Computed values

VTaGe₂ (vanadium tantalum germanide) (space group R-3m, No. 166) was studied in MACE-MPA-0 (machine-learned potential) (remark: without LO-TO splitting), where its highest zone-center phonon equals 248 cm-1.
AgCuAl3 (space group Cm) was studied in EAM (force field) (remark: doubtful: it relaxed to a cell whose proportions differ from the given one's by over 8%; without LO-TO splitting), where its highest zone-center phonon equals 279 cm-1.
ZrWC₂ (zirconium tungsten carbide) (space group Pmm2, No. 25) was studied in PET-MAD-S 1.6 (machine-learned potential) (remark: without LO-TO splitting), where its highest zone-center phonon equals 641 cm-1.
ordered Hf₀.₅Ti₀.₅O₂ (space group I-4m2, No. 119) (under +2.25% shear between [110] and [001]) was studied in GGA-PBE (remark: doubtful: the cells may differ in a second way, such as a distortion that only some of them made, so their differences needn't come from the stated change; without LO-TO splitting), where its highest zone-center phonon equals 667 cm-1.